| crystal | space group | functional | result | experiment |
|---|---|---|---|---|
| NbTi | Cmmm | DFT-PBE | density ρ 6.644 g/cm³; average nearest-neighbor distance 2.836 Å; unit-cell parameter a 3.271 Å; b-axis lattice constant 4.633 Å; lattice constant c 4.643 Å; shortest interatomic distance involving Nb 2.836 Å | - |
| ordered Zr₀.₅Ti₀.₅O₂ | I4₁/a | DFT-PBEsol | density ρ 5.288 g/cm³; average nearest-neighbor distance 1.895 Å; unit-cell parameter a 4.950 Å; lattice constant c 10.41 Å; average Ti-site bond length (4 nearest neighbors) 1.846 Å | Zr0.5Ti0.5O2 (orthorhombic, Pbcn): density = 5.15 g/cm³ (theoretical density from unit cell) |
| MoNbSnSe₆ | P3m1 | rev-vdW-DF2 | density ρ 6.378 g/cm³; average nearest-neighbor distance 2.631 Å; unit-cell parameter a 3.575 Å; lattice constant c 18.38 Å; average Nb-site bond length (6 nearest neighbors) 2.628 Å | - |
| TiSnSr₂O₆ | Pmm2 | DFT-PBEsol | density ρ 5.748 g/cm³; average nearest-neighbor distance 2.097 Å; unit-cell parameter a 3.983 Å; b-axis lattice constant 7.929 Å; lattice constant c 4.004 Å; average Sn-site bond length (6 nearest neighbors) 2.014 Å | - |